Formula; Symmetry; Case; Theory; Remark; ΔHf [eV per atom]
Ti5CuNi2; P42/mmc; -; BEEF-vdW; doubtful: it includes the strain energy of another functional's geometry; -0.13
ScTlTe3; Cmc2_1; -; r2SCAN+rVV10; doubtful: it includes the strain energy of another functional's geometry; -0.74
W8Re; I4/mmm; -; SCAN+rVV10; -; 0.01
WTaSi4C6; P3m1; -; vdW-DF2; doubtful: it includes the strain energy of another functional's geometry; 0.04
BaCa2Cu2In2; R-3m; -; MACE-MPA-0 (machine-learned potential); doubtful: it relaxed to a cell whose proportions differ from the given one's by over 8%; -0.21
Cd5SSeTe3; R3m; R3m chemical order, 7% hetero-pairs; DFT-PBEsol; -; -0.43
Li2I3BrF2; I4mm; -; DFT-PBEsol; -; -1.12
PdCu5Sn2; Pmm2; -; hybrid DFT (HSE06); doubtful: it includes the strain energy of another functional's geometry; -0.18
NbW5Mo; Fmm2; -; PET-MAD-S 1.6 (machine-learned potential); -; -0.02
TiW2TaC4; C2/m; -; WC; doubtful: it includes the strain energy of another functional's geometry; -0.45
TiCrN; P4/nmm; -; RPA@PBEsol; doubtful: it includes the strain energy of another functional's geometry; -1.13
AlSiTaO6; P4_2nm; -; DFT (r2SCAN); -; -3.08